Simulation summary

crystal  symmetry  theory  result
Mg₆V₁₁TcO₃₆  Cm  r²SCAN  modulus of rigidity (G) 45 GPa; tensile modulus 112 GPa
AgAsSe (010)  Pnma  r2SCAN+rVV10  E_vac − EF 5.20 eV
La₈In  I4/mmm  r²SCAN  formation energy from the elements -0.12 eV/atom
Fe₃Ga₂Al  Imma  r²SCAN  computed band gap 0.00 eV